Simulation summary

Ba-Rh-Ir-Sn compound Ba₂RhIr₃Sn₄ (P-4m2, no. 115), neutral antisite Rh on the Sn sublattice (site 1 of 3), 30-atom simulation cell, with respect to the elemental phases
functional: HSE06 hybrid DFT
remark: doubtful: it includes the strain energy of another functional's geometry
formation energy: 1.62 eV